r²SCAN run on diamond cubic silicon in Fd-3m, no. 227, (O_i–Se_Si) defect complex, charge +1, Cs symmetry, atom: the defect's O, with 2 Si as neighbours finished: single-atom spring constant k_max along the stiffest direction with all other atoms clamped = 58.8 eV/Å², on-site IFC (intermediate axis, other atoms fixed) = 4.05 eV/Å², smallest eigenvalue of the on-site force-constant matrix with all other atoms held fixed = 1.45 eV/Å²
r²SCAN run on alpha-quartz silicon dioxide in P3_221, no. 154, (S_O–B_Si) defect complex, charge 0, C1 symmetry, atom: the defect's B, with 3 O as neighbours finished: single-atom spring constant k_max along the stiffest direction with all other atoms clamped = 47.2 eV/Å², on-site IFC (intermediate axis, other atoms fixed) = 46.1 eV/Å², smallest eigenvalue of the on-site force-constant matrix with all other atoms held fixed = 8.46 eV/Å²
r²SCAN run on monoclinic hafnium dioxide, (H_i–Al_Hf) defect complex, charge -2, C1 symmetry, atom: the defect's Al, with 6 O as neighbours finished: single-atom spring constant k_max along the stiffest direction with all other atoms clamped = 20.5 eV/Å², on-site IFC (intermediate axis, other atoms fixed) = 11.1 eV/Å², smallest eigenvalue of the on-site force-constant matrix with all other atoms held fixed = 9.12 eV/Å²
r²SCAN run on zinc-blende gallium(III) arsenide in F-43m, no. 216, B_Ga, charge 0, Td symmetry, atom: the defect's B, with 4 As as neighbours finished: single-atom spring constant k_max along the stiffest direction with all other atoms clamped = 9.21 eV/Å², on-site IFC (intermediate axis, other atoms fixed) = 9.20 eV/Å², smallest eigenvalue of the on-site force-constant matrix with all other atoms held fixed = 9.19 eV/Å²